Simulation summary

The (100) surface of PbBrI in Pnma (8.7 Å film) was studied in DFT (PBEsol), where its electron affinity χ equals 3.2 eV.
A (010) slab of NO<sub>3</sub>Sc<sub>3</sub> in P2<sub>1</sub>/m, #11 (4.7 Å slab) was studied in DFT-LDA, where its electron affinity χ equals 3.1 eV.